Simulation summary

Calculations on anatase TiO2 with 1 Zn for Ti and 1 interstitial Zn in 16 formula units (lowest arrangement found, stress-free, space group Pmm2) with r2SCAN+rVV10 (remark: not checked against measurements; functionals give different space groups) yield a maximum titanium offset with respect to its site in the ideal structure of 0.10 Å and a maximum oxygen offset with respect to its site in the ideal structure of 0.35 Å.